Task: estimate the DFT (PBE) result for Bi substituting for Zr in HfZrO4 [P-4m2] (1 in 4).
Answer: substitution energy E_sub 8.09 eV

Q: What does DFT (PBEsol) give for a Ga-for-Zn substitution (GaZn) (next to 2 S and 2 Se) in Zn3S2Se [Imm2] (1 out of 15)?
A: The substitution energy E_sub is 1.52 eV.

Q: What does DFT (PBEsol) give for an In-for-Ga substitution (InGa) in ScGaAl2O6 [R3] (1 out of 4)?
A: The substitution energy E_sub is 1.05 eV.

Q: What does PET-MAD-S 1.6 (machine-learned potential) give for a Ta-for-Pb substitution (TaPb) in PbSi3C4 [P3m1] (1 out of 4)?
A: The substitution energy E_sub is -4.68 eV.

Q: What does DFT (r2SCAN) give for Si substituting for Sb in MgAgSb [F-43m] (1 in 8) (remark: doubtful)?
A: The substitution energy E_sub is 0.79 eV.

Task: estimate the PET-OMAD-S+D3(BJ) (machine-learned potential) result for Cl substituting for Se in HfSe2 [P-3m1] (under -0.75% of biaxial strain in the (0001) plane, 1 in 18).
Answer: substitution energy E_sub -0.80 eV

Q: What does DFT (PBE) give for a Br-for-Se substitution (BrSe) in stannite CZTSe (1 out of 16) (remark: doubtful: it includes the strain energy of another functional's geometry)?
A: The substitution energy E_sub is 0.24 eV.

Task: estimate the optB88-vdW result for B substituting for C (next to 3 Ti and 3 Zr) in ZrTi2C3 [P-3m1] (1 in 12) (remark: doubtful: it includes the strain energy of another functional's geometry).
Answer: substitution energy E_sub 1.24 eV

Task: estimate the MACE-MPA-0 (machine-learned potential) result for an In-for-Sn substitution (InSn) in AgSn2 [Fm-3m] (1 out of 16).
Answer: substitution energy E_sub -0.13 eV

Task: estimate the DFT (PBEsol) result for a Zn-for-Ga substitution (ZnGa) (next to 4 As) in Ga3Al2P3As2 [Cm] (1 out of 9).
Answer: substitution energy E_sub 0.77 eV

Q: What does DFT (PBE) give for Sn substituting for Zr (site 1 of 2) in HfNbZr2Ti2N6 [Pm] (1 in 4) (remark: doubtful: it includes the strain energy of another functional's geometry)?
A: The substitution energy E_sub is 6.21 eV.

Task: estimate the DFT (r2SCAN) result for Sb substituting for Ge (site 1 of 6) in Ge6Si [P-1] (1 in 24) (remark: doubtful: it includes the strain energy of another functional's geometry).
Answer: substitution energy E_sub 1.01 eV

Q: What does DFT (LDA) give for a F-for-O substitution (FO) (next to 4 Sn) in ordered Sn0.5Ge0.5O [P4/nmm] (1 out of 16) (remark: doubtful: it includes the strain energy of another functional's geometry)?
A: The substitution energy E_sub is 0.39 eV.

Task: estimate the PBE+D3(BJ) result for a Re-for-Mo substitution (ReMo) in ordered W0.5Mo0.5Se2 [P-6m2] (1 out of 4).
Answer: substitution energy E_sub 1.74 eV

Q: What does DFT (PBE) give for a Ti-for-In substitution (TiIn) in InHF2 [P4/mmm] (1 out of 8) (remark: doubtful)?
A: The substitution energy E_sub is -2.97 eV.

Task: estimate the DFT (r2SCAN) result for a H-for-O substitution (HO) in modified-fluorite ruthenium dioxide (1 out of 16).
Answer: substitution energy E_sub 3.01 eV